LiEu2Ge3 (Pnnm); r2SCAN; ⟨q_Bader⟩(Li) 0.85 e; ⟨q_Bader⟩(Eu) 1.29 e; ⟨q_Bader⟩(Ge) -1.14 e
CsY(CO3)2 (No. 15); r2SCAN; ⟨q_Bader⟩(Cs) 0.90 e; ⟨q_Bader⟩(Y) 2.36 e; ⟨q_Bader⟩(C) 2.35 e; ⟨q_Bader⟩(O) -1.33 e